According to transition-state theory on optB88-vdW//r2SCAN+rVV10, the reaction Hf(NMe2)4 → C8H23HfN4* + H* (by C-H scission; Hf(NMe2)4 = tetrakis(dimethylamido)hafnium) at a full inhibitor layer of butanoic acid (bound by nPrCOOH → C4H7O2* + ½ H2; 6.3 per nm²) on clean (0001) surface of ruthenium (1.57 nm² surface unit cell, gas-phase pressure of 10 Pa) (remark: not checked against measurements; from a constrained structure, not a true saddle; the final products' energy is unknown; the inhibitors move aside, over an unknown barrier; with estimated vibrations) has a log10 of the net rate per site in s⁻¹, ignoring competing reactions (150 °C) of -87.5, a log10 of the net rate per site in s⁻¹, ignoring competing reactions (250 °C) of -72.0 and a log10 of the net rate per site in s⁻¹, ignoring competing reactions (350 °C) of -61.5.

According to transition-state theory on ωB97M-V//r2SCAN+rVV10, the reaction Mo(CO)6 → Mo(CO)5* + CO at a full inhibitor layer of 1,2,4-triazole (bound by triazole + OH* → C2H2N3* + H2O; 3.4 per nm²), less one molecule per cell, on a-SiO$_{2}$ (4.1 OH/nm²) (1.45 nm² surface unit cell, gas-phase pressure of 10 Pa) (remark: not checked against measurements; one patch of a glass that a learned potential made; the slab has a lower form; with estimated vibrations) has a log10 of the net rate per site in s⁻¹, ignoring competing reactions (150 °C) of -12.0, a log10 of the net rate per site in s⁻¹, ignoring competing reactions (250 °C) of -9.8 and a log10 of the net rate per site in s⁻¹, ignoring competing reactions (350 °C) of -8.2.

According to transition-state theory on optB88-vdW//r2SCAN+rVV10, the reaction [C4H10O3Si]H* + HfCl4 → [C4H10O3Si]HfCl3* + HCl at a full inhibitor layer of butyltrihydroxysilane (bound by Si(nBu)(OH)3 + NH2* → SiC4H11O3* + NH3; 3.4 per nm²) on amorphous Si$_{3}$N$_{4}$ with 4.3×10¹⁴ cm⁻² NH$_{2}$ and 4.3×10¹⁴ cm⁻² NH (1.16 nm² surface unit cell, gas-phase pressure of 10 Pa) (remark: not checked against measurements; from a constrained structure, not a true saddle; its edge-sharing tetrahedra may be unusually reactive; one patch of a glass that a learned potential made; the slab has a lower form; the top may be a constrained point on the way into the layer; with estimated vibrations) has a log10 of the net rate per site in s⁻¹, ignoring competing reactions (150 °C) of 4.1, a log10 of the net rate per site in s⁻¹, ignoring competing reactions (250 °C) of 3.4 and a log10 of the net rate per site in s⁻¹, ignoring competing reactions (350 °C) of 2.7.

At the transition-state theory on optB88-vdW//r2SCAN+rVV10 level, the reaction thiophene → C4H3S* + H* (by C-H scission) on clean (110) surface of tungsten (1.13 nm² surface unit cell, gas-phase pressure of 10 Pa) (remark: r2SCAN+rVV10 missed its lab check on sticking probabilities; assumes that the H is carried off; with estimated vibrations) shows a log10 of the net rate per site in s⁻¹, ignoring competing reactions (150 °C) of 3.0, a log10 of the net rate per site in s⁻¹, ignoring competing reactions (250 °C) of 4.3, a log10 of the net rate per site in s⁻¹, ignoring competing reactions (350 °C) of 4.4 and a log10 of the net rate per site in s⁻¹, ignoring competing reactions (450 °C) of 4.3.

According to transition-state theory on rev-vdW-DF2//r2SCAN+rVV10, the reaction O-H* + SiMe3Cl → O-SiMe3* + HCl (SiMe3Cl = chlorotrimethylsilane) on amorphous HfO2 with 6.7 OH per nm² (1.19 nm² cell, gas at 10 Pa) (remark: this method missed its lab check on sticking probabilities; a lower path may exist; one patch of a glass that a learned potential made; the adsorbed product is no minimum) has a log10 of the net rate per site in s⁻¹, ignoring competing reactions (150 °C) of -3.7, a log10 of the net rate per site in s⁻¹, ignoring competing reactions (250 °C) of -3.0, a log10 of the net rate per site in s⁻¹, ignoring competing reactions (350 °C) of -2.5 and a log10 of the net rate per site in s⁻¹, ignoring competing reactions (450 °C) of -2.2.

According to transition-state theory on rev-vdW-DF2//r2SCAN+rVV10, the reaction O-H* + Mo(NMe2)4 → O-Mo(NMe2)3* + HNMe2 (Mo(NMe2)4 = tetrakis(dimethylamido)molybdenum) at a full inhibitor layer of acetylacetone (enol) (bound by Hacac + OH* → C5H7O2* + H2O; 3.6 per nm²) on amorphous Al2O3 with 7.2 OH per nm² (1.11 nm² cell, gas at 10 Pa) (remark: not checked against measurements; a surface atom is drawn up, over an unknown barrier; an unconfirmed saddle; one patch of a glass that a learned potential made; the slab has a lower form; with estimated vibrations) has a log10 of the net rate per site in s⁻¹, ignoring competing reactions (150 °C) of -36.9, a log10 of the net rate per site in s⁻¹, ignoring competing reactions (250 °C) of -30.9 and a log10 of the net rate per site in s⁻¹, ignoring competing reactions (350 °C) of -26.8.

According to transition-state theory on rev-vdW-DF2//r2SCAN+rVV10, the reaction aniline → NHPh* + H* (by N-H scission, opening one of the surface's Si-Si bonds) on (2×1)-reconstructed Si(100) with each dimer capped by one NH$_{2}$ and one H (NH$_{2}$ groups all on the same side of the row) (1.18 nm² surface unit cell, gas-phase pressure of 10 Pa) (remark: this method missed its lab check on sticking probabilities; the product can fall back, so it assumes a further step that takes 1 s; the saddle covers only part of the step) has a log10 of the net rate per site in s⁻¹, ignoring competing reactions (150 °C) of -8.6, a log10 of the net rate per site in s⁻¹, ignoring competing reactions (250 °C) of -8.0, a log10 of the net rate per site in s⁻¹, ignoring competing reactions (350 °C) of -8.9 and a log10 of the net rate per site in s⁻¹, ignoring competing reactions (450 °C) of -9.5.

At the transition-state theory on ωB97M-V//r2SCAN+rVV10 level, the reaction MoOCl4 → MoOCl3* + Cl* (with one of the surface's O pulled off it and onto the Mo) on a-Ta$_{2}$O$_{5}$ (4.7 OH/nm²) (1.27 nm² surface unit cell, gas-phase pressure of 10 Pa) (remark: r2SCAN+rVV10 missed its lab check on sticking probabilities; a lower path may exist; includes a surface proton's move; one patch of a glass that a learned potential made; other bonds change too; the product can fall back, so it assumes a further step that takes 1 s; the slab has a lower form; with estimated vibrations) shows a log10 of the net rate per site in s⁻¹, ignoring competing reactions (150 °C) of 4.2, a log10 of the net rate per site in s⁻¹, ignoring competing reactions (250 °C) of 4.0, a log10 of the net rate per site in s⁻¹, ignoring competing reactions (350 °C) of 2.7 and a log10 of the net rate per site in s⁻¹, ignoring competing reactions (450 °C) of 0.4.

At the transition-state theory on optB88-vdW//r2SCAN+rVV10 level, the reaction Ru(PhEt)(Et-chd) → Ru(PhEt)* + Et-chd* (Ru(PhEt)(Et-chd) = (1-ethyl-1,4-cyclohexadiene)(ethylbenzene)ruthenium) at a full inhibitor layer of butanal (bound by butanal → C4H7O* + ½ H2; 5.6 per nm²), less one molecule per cell, on clean (100)-oriented TiN surface (1.78 nm² surface unit cell, gas-phase pressure of 10 Pa) (remark: not checked against measurements; a structure isn't fully relaxed; from a constrained structure, not a true saddle; the final products' energy is unknown; with estimated vibrations) shows a log10 of the net rate per site in s⁻¹, ignoring competing reactions (150 °C) of -52.1, a log10 of the net rate per site in s⁻¹, ignoring competing reactions (250 °C) of -42.4 and a log10 of the net rate per site in s⁻¹, ignoring competing reactions (350 °C) of -35.8.